r2SCAN run on SrAlB3O6F2 in No. 14 finished: average volume of strontium atoms by Bader partitioning = 17.0 Å^3, average volume of aluminum atoms by Bader partitioning = 3.1 Å^3, average volume of boron atoms by Bader partitioning = 1.6 Å^3, average volume of oxygen atoms by Bader partitioning = 15.7 Å^3, average volume of fluorine atoms by Bader partitioning = 14.5 Å^3
r2SCAN run on BaAg2AuIn in No. 44 finished: average volume of barium atoms by Bader partitioning = 27.2 Å^3, average volume of silver atoms by Bader partitioning = 23.8 Å^3, average volume of gold atoms by Bader partitioning = 28.4 Å^3, average volume of indium atoms by Bader partitioning = 23.9 Å^3
r2SCAN+U+rVV10 run on K2PbVCl6 in No. 2 finished: average volume of potassium atoms by Bader partitioning = 22.7 Å^3, average volume of lead atoms by Bader partitioning = 23.5 Å^3, average volume of vanadium atoms by Bader partitioning = 11.4 Å^3, average volume of chlorine atoms by Bader partitioning = 32.6 Å^3
r2SCAN+rVV10 run on Tl2Ca3Cl8 in No. 12 finished: average volume of thallium atoms by Bader partitioning = 33.0 Å^3, average volume of calcium atoms by Bader partitioning = 13.1 Å^3, average volume of chlorine atoms by Bader partitioning = 35.0 Å^3
r2SCAN run on CsMgVO4 in No. 11 finished: average volume of cesium atoms by Bader partitioning = 39.3 Å^3, average volume of magnesium atoms by Bader partitioning = 5.0 Å^3, average volume of vanadium atoms by Bader partitioning = 7.7 Å^3, average volume of oxygen atoms by Bader partitioning = 19.9 Å^3
r2SCAN run on Nb4Al in Fmmm finished: average volume of niobium atoms by Bader partitioning = 18.0 Å^3, average volume of aluminum atoms by Bader partitioning = 15.8 Å^3
r2SCAN+rVV10 run on La4SnP2 in I-42d finished: average volume of lanthanum atoms by Bader partitioning = 24.5 Å^3, average volume of tin atoms by Bader partitioning = 39.4 Å^3, average volume of phosphorus atoms by Bader partitioning = 31.4 Å^3
r2SCAN+rVV10 run on C4N4Te in No. 19 finished: average volume of carbon atoms by Bader partitioning = 8.8 Å^3, average volume of nitrogen atoms by Bader partitioning = 19.1 Å^3, average volume of tellurium atoms by Bader partitioning = 29.3 Å^3
r2SCAN run on Ca2Ir3ZnGe4 in No. 115 finished: average volume of calcium atoms by Bader partitioning = 13.3 Å^3, average volume of iridium atoms by Bader partitioning = 24.6 Å^3, average volume of zinc atoms by Bader partitioning = 14.4 Å^3, average volume of germanium atoms by Bader partitioning = 16.8 Å^3
r2SCAN+rVV10 run on RbHgPuTe3 in No. 11 finished: average volume of rubidium atoms by Bader partitioning = 29.6 Å^3, average volume of mercury atoms by Bader partitioning = 26.6 Å^3, average volume of plutonium atoms by Bader partitioning = 23.2 Å^3, average volume of tellurium atoms by Bader partitioning = 46.2 Å^3
r2SCAN run on HfVZn4 in F-43m finished: average volume of hafnium atoms by Bader partitioning = 15.8 Å^3, average volume of vanadium atoms by Bader partitioning = 14.0 Å^3, average volume of zinc atoms by Bader partitioning = 15.1 Å^3
r2SCAN run on Gd3ONTe2 in No. 62 finished: average volume of gadolinium atoms by Bader partitioning = 17.4 Å^3, average volume of oxygen atoms by Bader partitioning = 13.1 Å^3, average volume of nitrogen atoms by Bader partitioning = 16.9 Å^3, average volume of tellurium atoms by Bader partitioning = 43.1 Å^3
r2SCAN run on SrMnTa2N4 in No. 63 finished: average volume of strontium atoms by Bader partitioning = 14.6 Å^3, average volume of manganese atoms by Bader partitioning = 8.9 Å^3, average volume of tantalum atoms by Bader partitioning = 11.2 Å^3, average volume of nitrogen atoms by Bader partitioning = 12.3 Å^3
r2SCAN run on Ba2Zn3As2O2 in No. 139 finished: average volume of barium atoms by Bader partitioning = 23.8 Å^3, average volume of zinc atoms by Bader partitioning = 13.6 Å^3, average volume of arsenic atoms by Bader partitioning = 28.8 Å^3, average volume of oxygen atoms by Bader partitioning = 13.6 Å^3
r2SCAN run on Ca2Ga3 in Fdd2 finished: average volume of calcium atoms by Bader partitioning = 15.1 Å^3, average volume of gallium atoms by Bader partitioning = 27.9 Å^3
r2SCAN run on TaAl2 in No. 62 finished: average volume of tantalum atoms by Bader partitioning = 22.0 Å^3, average volume of aluminum atoms by Bader partitioning = 13.0 Å^3
r2SCAN+rVV10 run on CuHgSCl in No. 55 finished: average volume of copper atoms by Bader partitioning = 14.3 Å^3, average volume of mercury atoms by Bader partitioning = 23.6 Å^3, average volume of sulfur atoms by Bader partitioning = 22.6 Å^3, average volume of chlorine atoms by Bader partitioning = 27.1 Å^3
r2SCAN run on VCrPd in No. 129 finished: average volume of vanadium atoms by Bader partitioning = 10.9 Å^3, average volume of chromium atoms by Bader partitioning = 13.5 Å^3, average volume of palladium atoms by Bader partitioning = 17.3 Å^3
r2SCAN run on AgSnGeS4 in No. 74 finished: average volume of silver atoms by Bader partitioning = 21.7 Å^3, average volume of tin atoms by Bader partitioning = 15.1 Å^3, average volume of germanium atoms by Bader partitioning = 13.9 Å^3, average volume of sulfur atoms by Bader partitioning = 25.3 Å^3
r2SCAN run on B2 TiCu in No. 221 finished: average volume of titanium atoms by Bader partitioning = 11.2 Å^3, average volume of copper atoms by Bader partitioning = 17.6 Å^3
r2SCAN run on SrMgZnGa2 in No. 119 finished: average volume of strontium atoms by Bader partitioning = 19.9 Å^3, average volume of magnesium atoms by Bader partitioning = 7.6 Å^3, average volume of zinc atoms by Bader partitioning = 22.4 Å^3, average volume of gallium atoms by Bader partitioning = 29.8 Å^3
r2SCAN+rVV10 run on RbH2TeCl8 in P-1 finished: average volume of rubidium atoms by Bader partitioning = 29.0 Å^3, average volume of hydrogen atoms by Bader partitioning = 3.8 Å^3, average volume of tellurium atoms by Bader partitioning = 15.0 Å^3, average volume of chlorine atoms by Bader partitioning = 32.1 Å^3
r2SCAN run on Ni4GaSi in No. 26 finished: average volume of nickel atoms by Bader partitioning = 11.1 Å^3, average volume of gallium atoms by Bader partitioning = 11.0 Å^3, average volume of silicon atoms by Bader partitioning = 10.5 Å^3
r2SCAN+U+rVV10 run on CuSb2F8 in No. 12 finished: average volume of copper atoms by Bader partitioning = 9.7 Å^3, average volume of antimony atoms by Bader partitioning = 17.0 Å^3, average volume of fluorine atoms by Bader partitioning = 15.1 Å^3
r2SCAN run on YbFeRhGe2 in I-4m2 finished: average volume of ytterbium atoms by Bader partitioning = 15.8 Å^3, average volume of iron atoms by Bader partitioning = 13.0 Å^3, average volume of rhodium atoms by Bader partitioning = 19.4 Å^3, average volume of germanium atoms by Bader partitioning = 18.6 Å^3
r2SCAN run on PdCuAl2 in No. 123 finished: average volume of palladium atoms by Bader partitioning = 22.9 Å^3, average volume of copper atoms by Bader partitioning = 16.9 Å^3, average volume of aluminum atoms by Bader partitioning = 7.3 Å^3
r2SCAN run on Hf5TiIn6 in No. 71 finished: average volume of hafnium atoms by Bader partitioning = 18.5 Å^3, average volume of titanium atoms by Bader partitioning = 14.3 Å^3, average volume of indium atoms by Bader partitioning = 24.2 Å^3
r2SCAN+rVV10 run on K6O3Cl in No. 11 finished: average volume of potassium atoms by Bader partitioning = 21.2 Å^3, average volume of oxygen atoms by Bader partitioning = 21.7 Å^3, average volume of chlorine atoms by Bader partitioning = 37.4 Å^3
r2SCAN+U run on K3MgPu2O9 in No. 8 finished: average volume of potassium atoms by Bader partitioning = 17.1 Å^3, average volume of magnesium atoms by Bader partitioning = 5.0 Å^3, average volume of plutonium atoms by Bader partitioning = 13.3 Å^3, average volume of oxygen atoms by Bader partitioning = 14.4 Å^3
r2SCAN+U run on Li2SrNpF8 in C2 finished: average volume of lithium atoms by Bader partitioning = 3.1 Å^3, average volume of strontium atoms by Bader partitioning = 15.8 Å^3, average volume of neptunium atoms by Bader partitioning = 15.2 Å^3, average volume of fluorine atoms by Bader partitioning = 15.0 Å^3
r2SCAN run on ZrMn2CP in Cmcm finished: average volume of zirconium atoms by Bader partitioning = 12.7 Å^3, average volume of manganese atoms by Bader partitioning = 10.4 Å^3, average volume of carbon atoms by Bader partitioning = 12.6 Å^3, average volume of phosphorus atoms by Bader partitioning = 17.0 Å^3
r2SCAN run on Bi2Pd2O7 in No. 227 finished: average volume of bismuth atoms by Bader partitioning = 16.6 Å^3, average volume of palladium atoms by Bader partitioning = 11.5 Å^3, average volume of oxygen atoms by Bader partitioning = 12.0 Å^3